1. GeSc2SeTe3(010) surface (Imm2), t_film = 8.8 Å: PBE calculated minimum direct band gap 0.788 eV
2. phenacite-type Ge3N4(0001) surface, t_film = 7.8 Å: HSE06@PBE calculated minimum direct band gap 1.862 eV